DFT results

Crystal	Symmetry	Case	Method	Remark	Result
ordered Sc0.25Al0.75N	R3m	+1.5% biaxial strain in the (0001) plane	HSEsol	-	calculated energy gap 4.11 eV
Ti2Zn	P63/mmc	-	r2SCAN meta-GGA	doubtful: a missing or small moment may come from starting with too little spin, or none	N(E) within ~0.2 eV of EF 1.542 states/eV per atom; orientationally averaged unscreened plasma frequency 3.625 eV; ħω_p,ab 3.144 eV; unscreened plasma frequency along c 4.434 eV; directionally averaged resistivity–mean free path product 8.739 10⁻¹⁶ Ω m²; (ρλ)_ab 10.68 10⁻¹⁶ Ω m²
ω-Nb	-	-	DFT (PBEsol)	without LO-TO splitting	highest-frequency Γ mode without LO–TO splitting 201 cm⁻¹
MnSb2	I4/mcm	-	PET-OMat-S (machine-learned potential)	-	elastic stiffness constant C44 18.09 GPa; highest Gamma-point phonon wavenumber of the calculated cell 186.1 cm⁻¹; isotropic Poisson ratio (VRH) 0.093; isotropic aggregate VP 2.817 km/s; aggregate shear-wave velocity VS 1.887 km/s; θD from elastic constants 223.7 K